First-principles data

When CaAl<sub>4</sub> (Imma) is calculated with r2SCAN meta-GGA, the density is 2.49 g/cm³, the energy above competing phases is 62 meV/atom, the cohesive energy is 3.45 eV/atom and the states at Fermi level is 0.28 per eV per atom. Experimentally, CaAl4 (phase not stated) has a density of 2.33 g/cm³ (X-ray density).

When Pt<sub>2</sub>Ge (Fm-3m) is calculated with r2SCAN meta-GGA, the density is 15.50 g/cm³, the cohesive energy is 5.47 eV/atom and the states at Fermi level is 0.715 per eV per atom.

We ran r2SCAN+rVV10 on ScAlCO (P63mc) and found that its density is 3.60 g/cm³ and its cohesive energy is 6.59 eV/atom.

When LaRh<sub>2</sub>P<sub>2</sub> (P4/nmm) is calculated with r2SCAN meta-GGA, the density is 7.97 g/cm³, the energy above competing phases is 0 meV/atom, the cohesive energy is 5.55 eV/atom and the states at Fermi level is 0.50 per eV per atom.

When NaCuNb<sub>2</sub>O<sub>6</sub> (C2/m) is calculated with r2SCAN meta-GGA, the density is 4.45 g/cm³, the energy above competing phases is 37 meV/atom and the cohesive energy is 5.92 eV/atom.

We ran r2SCAN meta-GGA on RaNiSi (Pnma) and found that its density is 6.39 g/cm³, its energy above competing phases is 56 meV/atom, its cohesive energy is 3.97 eV/atom and its states at Fermi level is 0.38 per eV per atom.

When Nb<sub>3</sub>V<sub>2</sub>Si<sub>3</sub> (Cmcm) (no spin) is calculated with r2SCAN meta-GGA, the density is 6.57 g/cm³, the cohesive energy is 6.01 eV/atom and the states at Fermi level is 0.696 per eV per atom.

When PrPt<sub>2</sub>H<sub>2</sub> (P6/mmm) is calculated with r2SCAN meta-GGA, the density is 12.74 g/cm³, the energy above competing phases is 53 meV/atom and the states at Fermi level is 0.46 per eV per atom.

When PbFCl-type SrBrF is calculated with r2SCAN+rVV10, the density is 4.81 g/cm³, the energy above competing phases is -76 meV/atom and the cohesive energy is 4.87 eV/atom.

When CsRu<sub>2</sub>Se<sub>2</sub> (I4/mmm) is calculated with GGA-PBE, the density is 6.72 g/cm³, the cohesive energy is 4.34 eV/atom and the states at Fermi level is 0.34 per eV per atom.

We ran r2SCAN+rVV10 on HfSeS (I4/m) and found that its density is 6.02 g/cm³ and its cohesive energy is 5.76 eV/atom.

When PaTe<sub>2</sub> (P-3m1) is calculated with r2SCAN+D4, the density is 7.05 g/cm³.

We ran r2SCAN meta-GGA on KAc2Te3 (P-3m1) and found that its density is 6.04 g/cm³, its cohesive energy is 4.22 eV/atom and its states at Fermi level is 0.299 per eV per atom.

When matlockite-type PbBrF is calculated with r2SCAN meta-GGA, the density is 7.52 g/cm³ and the energy above competing phases is -40 meV/atom.

When CsMgPt<sub>5</sub>P<sub>2</sub> (P4/mmm) is calculated with r2SCAN+rVV10, the density is 11.53 g/cm³, the energy above competing phases is -45 meV/atom, the cohesive energy is 5.20 eV/atom and the states at Fermi level is 0.34 per eV per atom.

When K<sub>2</sub>SnO<sub>3</sub> (Pnma) is calculated with r2SCAN meta-GGA, the density is 3.88 g/cm³, the energy above competing phases is -22 meV/atom and the cohesive energy is 4.03 eV/atom. In experiments on it, the density is 3.83 g/cm³ (X-ray density, X-ray diffraction).